{"compound": "wurtzite gallium mononitride", "space_group": "P6_3mc, hexagonal", "system": "O-Fe pair (O(N)–Fe(Ga)), charge +1, spin 5/2, about Cs symmetry, nucleus: Ga with 4 N at 1.94 to 1.95 Å, 3.2 Å from the atom with the most spin, mean of 2 alike", "method": "hybrid DFT (HSE06)", "remark": "the isotropic part lacks core polarization", "⁶⁹Ga isotropic hyperfine coupling [MHz]": 6.55, "b(⁶⁹Ga) (axial hf term, A∥ = a + 2b) [MHz]": 1.16}